1. TaMo (space group Cmme): GGA-PBEsol electronic density of states near the Fermi level (within about 0.2 eV) 0.665 states/eV per atom, ⟨vF⟩ 6.076 10⁵ m/s, Drude ħω_p (rms average over x, y and z) 7.450 eV, direction-averaged ρλ 6.790 10⁻¹⁶ Ω m²
2. CaZnP (space group C2/m), +2% uniaxial strain along [010]: r2SCAN+rVV10 theoretical minimum direct energy gap 0.952 eV
3. TiVSiC3 (space group No. 156), +3.6% shear strain between [11-20] and [1-100]: r2SCAN meta-GGA theoretical E_gap 0.0 eV
4. Pd-In compound Pd5In (space group No. 10): HSE06 hybrid DFT cell volume per atom 16 Å³ per atom
5. Cs4H4TeS3 (space group Cm): GGA-PBEsol me* 0.46 m_0
6. VPbO2H (space group No. 123), on the lattice of BaVO2H: GGA-PBEsol theoretical E_gap 0.0 eV
7. Ti-Mo-Sn compound Ti6MoSn (space group No. 200): HSE06 hybrid DFT softest optical mode frequency at q = 0 (negative if unstable) 85.45 cm-1
8. HfMoSn2S8 (space group C2/m), at 2 GPa: GGA-PBEsol theoretical E_gap 0.0 eV
9. Cs2LaBiTe4 (cesium lanthanum bismuth telluride) (space group No. 10): PBEsol+D3(BJ) theoretical minimum direct energy gap 1.639 eV
10. AuInTe2 (gold indium telluride) (space group No. 160): GGA-PBEsol formation enthalpy -0.1 eV/atom
11. Co-Ni compound CoNi8 (space group No. 139): PET-OMat-S (machine-learned potential) softest optical mode frequency at q = 0 (negative if unstable) 178.6 cm-1
12. In6N4PAs (space group No. 156): r2SCAN meta-GGA cell volume per atom 19 Å³ per atom
13. Cd8SSe7 (space group P3m1): PET-OMAD-S (machine-learned potential) cell volume per atom 28 Å³ per atom
14. ordered CdSe0.5Te0.5 (space group No. 115): PBE0 theoretical minimum direct energy gap 1.752 eV
15. Pd3TeS3Se2 (space group No. 156), on the lattice of Pt3TeS3Se2: DFT-LDA electronic density of states near the Fermi level (within about 0.2 eV) 0.387 states/eV per atom
16. RbAlO2 (rubidium aluminate) (space group No. 122): N12 direction-averaged hole mass mh (harmonic mean) 1.928 m_0
17. GaIn3TeS3 (space group No. 6), +1.5% biaxial strain in the (001) plane, other dimensions held: r2SCAN meta-GGA strain energy Es 1.826 meV per atom, mean in-plane stress (negative in compression) 0.712 GPa
18. Hf-Ir-Co compound Hf2IrCo3 (space group No. 166): WC electronic density of states near the Fermi level (within about 0.2 eV) 1.135 states/eV per atom, electron spin polarization in an energy window around EF -30.22 %, max. atomic spin moment ms 1.012 μ_B
19. CsKAuP (space group P21/m), at 1 GPa: r2SCAN meta-GGA softest optical mode frequency at q = 0 (negative if unstable) 37.72 cm-1
20. LuAuTe2 (lutetium gold telluride) (space group No. 166), on the lattice of ScAuTe2: LAK theoretical E_gap 0.7 eV
21. Mg-La-Al compound Mg3LaAl8 (space group No. 156): MACE-MPA-0 (machine-learned potential) formation enthalpy -0.1 eV/atom
22. Co4GaAlSn2 (space group Pmmm): DFT-LDA theoretical E_gap 0.0 eV
23. BaCd2F6 (space group Immm): r2SCAN meta-GGA cell volume per atom 15 Å³ per atom
24. Zn4HgSe2Te3 (space group No. 160), +2.4% uniaxial strain along [11-20]: Stillinger-Weber (force field) cell volume per atom 27 Å³ per atom
25. Sn2Ge3S2Se3 (space group No. 160), at 0.5 GPa: HSE06 hybrid DFT theoretical minimum direct energy gap 0.455 eV
26. ordered Cd0.8Hg0.2S (space group No. 160): GGA-PBEsol (remark: doubtful: two programs disagree under PBEsol) lattice thermal conductivity in the c direction at room temperature 2.082 W/mK
27. Mo-Ni compound Mo3Ni (space group No. 223): GGA-PBEsol softest optical mode frequency at q = 0 (negative if unstable) 114.1 cm-1
28. Hf-Mn-Ni-Ir compound Hf6Mn3NiIr2 (space group No. 71): MACE-MPA-0 (machine-learned potential) polycrystalline transverse sound velocity 2.206 km s⁻¹, Debye temperature ΘD from the average sound velocity 289.0 K
29. Au-Ag-Cu compound Au3AgCu2 (space group No. 123): HLE17 electronic density of states near the Fermi level (within about 0.2 eV) 0.258 states/eV per atom
30. ScRhAu2 (space group P4/mmm), +3% uniaxial strain along [110]: HSE06 hybrid DFT cell volume per atom 17 Å³ per atom
31. Ag-Sn compound Ag5Sn (space group No. 5): HSE06 hybrid DFT (remark: doubtful: this method may have relaxed the cell to another structure than the given one) softest optical mode frequency at q = 0 (negative if unstable) 59.48 cm-1
32. MgSe2 (magnesium selenide) (space group No. 58): DFT-LDA theoretical minimum direct energy gap 1.073 eV